DFT results

Formula; Symmetry; Case; Functional; Remark; Work function [eV]
CoNi2Si6(11-20) slab; P-3m1; film thickness 5.6 Å; DFT-PBEsol; -; 4.99
MnP-type CrP; Pnma; (001) surface, 11.9 Å film; DFT-PBE; doubtful; 4.86
Ga2Cu; -; (110) film, about 10 Å thick, with In for the outermost Ga; DFT (LDA); -; 4.27
NaCl-type yttrium monobismuthide(001) slab; -; film thickness 18.7 Å; DFT-PBEsol; -; 4.12
TiPdSi2(100) slab; Pmn2_1; film thickness 5.9 Å; DFT-PBEsol; -; 4.61
Ni3Sn(100) slab; Pmmn; film thickness 4.2 Å; DFT-r2SCAN; -; 4.71
strontium disilicide (SrSi2); P-3m1; (11-20) face, film thickness 5.9 Å; vdW-DF-cx; -; 3.34
Ru2IrCo(100) slab; I4/mmm; film thickness 3.7 Å; DFT (LDA); -; 5.07